r²SCAN+rVV10 predicts that CuRhTe4 (P2/m, monoclinic) has a states at Fermi level with spin-orbit coupling of 0.35 per eV per atom.
r2SCAN meta-GGA predicts that Ba2RhPd3Sn4 (P-4m2) has a states at Fermi level with spin-orbit coupling of 0.57 per eV per atom.
r2SCAN meta-GGA gives RhPt2Al4 (R-3m, rhombohedral) a states at Fermi level with spin-orbit coupling of 0.13 per eV per atom and a cohesive energy with spin-orbit coupling of 5.38 eV/atom.
r2SCAN meta-GGA predicts that SrNi4Sn12 (Im-3) has a states at Fermi level with spin-orbit coupling of 0.44 per eV per atom.